Simulation summary

Within r²SCAN+rVV10, the band of the bend of OH bonded to Hf (mixed with the torsion of OH bonded to Si; the higher in wavenumber of 2 such; one mode per cell) at the reacting site after the step O-Hf(C5H5)(OH)2* + H2O → O-Hf(OH)3* + CpH (earlier: HfCp(NMe2)3 binds at O-H and loses NMe2 as HNMe2, then H2O replaces the grafted group's NMe2 with OH, releasing HNMe2 (twice)) on hydroxylated α-cristobalite SiO$_2$(101) (single silanols, 4.9 OH/nm²) (simulation cell of 1.6 nm²) (remark: the product may have lower forms; less sure, as it couples to atoms that were held) is found to have a proportion of the band due to the named motion of 55 %.
The band of the twist of NH2 bonded to Hf and Si (mixed with the wag of NH2 bonded to Hf and Si; rock of CH3 bonded to N; one mode per cell) at the reacting site after the step N-H* + Hf(NMe2)4 → N-Hf(NMe2)3* + HNMe2 on β-Si3N4(10-10) with 4.5 NH2 and 4.5 NH per nm² (1.3 nm² cell) was studied in r²SCAN+rVV10 (remark: the product may have lower forms), where its proportion of the band due to the named motion equals 45 %.
Within r²SCAN+rVV10, the band of the bend of OH bonded to Hf (one mode per cell) at the reacting site before the step O-H* + O-Hf(OH)3* → (O)2Hf(OH)2* + H2O (earlier: HfCl4 binds at O-H and loses Cl as HCl, then H2O replaces the grafted group's Cl with OH, releasing HCl (three times)) on OH-terminated α-Al$_2$O$_3$(0001) with 15.3 bridging OH nm⁻² (simulation cell of 1.4 nm²) (remark: less sure, as it couples to atoms that were held) is found to have a proportion of the band due to the named motion of 46 %.
Within r²SCAN+rVV10, the band of the rock of CH3 bonded to C (mixed with the wag of CH2 bonded to C and three Mo; C-C stretch of CH3 bonded to C; the higher in wavenumber of 2 such; one mode per cell) at the reacting site before the step Et* + H* → C2H6 (earlier: C2H6 dissociates at a bond to H) on bare Mo(110) surface (simulation cell of 1.1 nm²) is found to have a proportion of the band due to the named motion of 51 %.
Within r²SCAN+rVV10, the band of the rock of CH3 bonded to Al and Ru (the higher in wavenumber of 2 such; one mode per cell) at the reacting site after the step AlMe3 → AlMe2* + Me* on Ru(0001), with a quarter layer of O in hcp hollows (2×2) (1.0 nm² cell) (remark: the product may have lower forms) is found to have a proportion of the band due to the named motion of 66 %.
The band of the umbrella of SiH3 bonded to Ge (mixed with the umbrella of SiH3 bonded to Si; one mode per cell) at the reacting site after the step Si2H6(g) → SiH3* + SiH3* (at two bonded surface atoms (bare Si and bare Ge)) on Si(110) covered with hydrogen except at the reacting site (simulation cell of 1.3 nm²) was studied in r²SCAN+rVV10 (remark: the product may have lower forms), where its proportion of the band due to the named motion equals 61 %.